formula	system	functional	remark	Gibbs energy of activation at 25 °C taken as the largest increase from the reactants or any preceding minimum [kJ/mol]	log10(k_Eyring/s⁻¹) per bond at 25 °C with 1 mol/L pre-associated etchant
Si-N bond breaking in silicon nitride (modeled by the cluster Si(NHSiH3)2F-NHSiH3) by an aqueous F⁻/NH4⁺ etchant	explicit solvation by 3 extra waters, 1 molar etchant in preassociated form, associative channel	r²SCAN-D4/SMD//B3LYP-D4	this method missed its lab check; ωB97M-V's Si-N barriers are far below those from measured etch rates	38.9	6.0